DFT results

With MACE-MPA-0 (machine-learned potential), we obtain for the (100) surface of Cr2AlB2 [Cmmm] (8.7 Å film) a surface energy γ of 2.98 J m⁻².

Calculations on a Hg-on-Ag substitution in La2Ag2O5 [C2/m] (1 in every 8 substituted) with HSE06 yield a DOS within ~0.4 eV of E_F of 0.124 states/eV per atom.

With r2SCAN, we obtain for Sn2Si4GeC [Pm] a mean shortest distance from Ge to any other atom of 2.375 Å and a mean shortest distance from Si to any other atom of 2.131 Å.

With r2SCAN+D3(BJ), we obtain for neutral antisite Se on the Pt sublattice in 1T-platinum(IV) selenide (supercell size: 27 atoms, chemical potential limit: Pt-rich) an E_form of 2.72 eV.

Calculations on Y3Sc2InN6 [Pmm2] with SevenNet-l3i5 (machine-learned potential) yield a ΔE_f of -1.43 eV/atom.

With r2SCAN-L, we obtain for Ag3Ge [P63/mmc] a DOS within ~0.4 eV of E_F of 0.280 states/eV per atom.

With r2SCAN+D3(BJ), we obtain for the (100) surface of SrCa4S5 [C2/m] (11.6 Å film) an E_vac − E_CBM of 2.77 eV.

With r2SCAN, we obtain for a neutral vacancy on the Nb sublattice (next to 4 C and 1 N) in TiNbCN [P-6m2] (36-atom supercell) a mean outward NN displacement Δr around the defect of 0.049 Å and a greatest distance moved by any host atom of 0.098 Å.

Calculations on a S-on-C substitution (site 2 of 2) in Zr5C3Sn2 [C2/m] (1 in every 9 substituted) with r2SCAN yield an a-axis length of 5.893 Å, a b-axis lattice constant of 3.402 Å, a cell length c of 17.48 Å, a mean distance between the dopant and its 6 nearest neighbours of 2.498 Å and a change in cell volume per atom of 1.905 %.

With r2SCAN, we obtain for neutral antisite Au on the Zn sublattice in Y2AuZn [P4/mmm] (32-atom supercell) a mean outward NN displacement Δr around the defect of -0.003 Å and a greatest distance moved by any host atom of 0.082 Å.

With TM, we obtain for a Bi-on-Zr substitution in Co2ZrSi2 [I4/mmm] (1 in every 5 substituted) a DOS within ~0.4 eV of E_F of 0.555 states/eV per atom.

Calculations on the Ga3Al2P4Sb(010) surface [Cm] (5.9 Å slab) with r2SCAN yield a surface energy γ of 0.88 J m⁻².

Calculations on the Y3ScIn4(110) surface [P4/mmm] (7.7 Å slab) with AM05 yield a work function of 3.30 eV.

With PBEsol, we obtain for the Ti3In(001) surface [Pmmn] (10.5 Å slab) a work function of 4.08 eV.

Calculations on rock-salt baria with HSE06+D3 yield a volume of 20.9 Å³/atom.

Calculations on AmAs [Fm-3m] with r2SCAN yield a bulk modulus B of 62 GPa.

With BEEF-vdW, we obtain for a Fe-on-Ru substitution in MgLa4Ru [F-43m] (1 in every 4 substituted) a calculated gap between the highest occupied and lowest unoccupied levels of 0.000 eV.

Calculations on the Cu2HfS3(010) surface [P21/m] (7.3 Å slab) with optB88-vdW yield an E_vac − E_CBM of 4.05 eV.

With MS-PBEl, we obtain for the Ti2NbIn(110) surface [Fm-3m] (6.9 Å slab) a DOS within ~0.2 eV of E_F of 1.452 states/eV per atom.

Calculations on orthorhombic perovskite ScVO3 with optB88-vdW yield a magnetic moment of 0.40 Bohr magnetons per atom.

With r2SCAN, we obtain for ordered PtSe0.5S0.5 [P4/mmm] a volume of 17.0 Å³/atom.

Calculations on the Ca4MgTe5(11-20) surface [R-3m] (6.6 Å slab) with LDA yield a VBM depth below vacuum of 4.25 eV.

With HSE12s, we obtain for neutral antisite Ga on the In sublattice (site 2 of 2) in ordered In0.75Ga0.25N [R-3m] (32-atom supercell) a calculated width of the largest electronic gap close to E_F of 1.191 eV and a calculated gap between the highest occupied and lowest unoccupied levels of 1.191 eV.

With PET-OMAD-S (machine-learned potential), we obtain for Sc2Pt4SiGe [Amm2] a ΔE_f of -1.10 eV/atom.

Calculations on a neutral vacancy on the Ti sublattice (site 2 of 2) in Ti3Rh2NiGaAl2 [Amm2] (relative to the pure elements, supercell of 27 atoms) with SOGGA11 (remark: doubtful: it includes the strain energy of another functional's geometry) yield an E_form of 2.48 eV.

Calculations on the LaCu2InO4(11-20) surface [P-3m1] (3.6 Å slab) with HSE12s+SOC yield a VBM depth below vacuum of 5.20 eV.

With LDA, we obtain for the (100) surface of UBi2 [P4/nmm] (11.0 Å film) (remark: not the ground state; doubtful: it includes the strain energy of another functional's geometry) a surface energy γ of 1.06 J m⁻².

With r2SCAN+D3(BJ)-ATM, we obtain for ZrNb11Mo20 [I4/mmm] a DOS within ~0.4 eV of E_F of 0.567 states/eV per atom.

With HSE03, we obtain for the Nb2W(001) surface [I4/mmm] (19.4 Å slab) a calculated bandgap of 0.00 eV.

Calculations on a neutral vacancy on the Ba sublattice in ordered Ba0.5Sr0.125Ca0.375 [P4/mmm] (32-atom supercell) with r2SCAN+D3(BJ) yield a DOS within ~0.4 eV of E_F of 1.540 states/eV per atom.

Calculations on FeNb2Te5S [Cm] with MACE-MPA-0 (machine-learned potential) (remark: doubtful: it includes the strain energy of another functional's geometry) yield a ΔE_f of -0.37 eV/atom.

With HSE06, we obtain for a neutral vacancy on the C sublattice in Zr4InC2S [P-6m2] (32-atom supercell) a DOS within ~0.4 eV of E_F of 0.289 states/eV per atom.